{"compound": "ScBi3O6 (scandium bismuth oxide)", "space_group": "P21/c, #14", "method": "HSE", "a-axis lattice constant [Å]": 5.666, "unit cell dimension b [Å]": 6.199, "lattice parameter c [Å]": 9.983}
{"compound": "MgO (magnesium oxide)", "space_group": "P63mc, #186", "system": "(11-20) face, d_slab = 4.9 Å", "method": "rigid-ion Morse (force field)", "surface energy per unit area [J m-2]": 1.25, "observed": "MgO (Fm-3m): mean surface energy = 0.957 J/m² (surface free energy, from surface enthalpy and entropy, powder heat capacity calorimetry)"}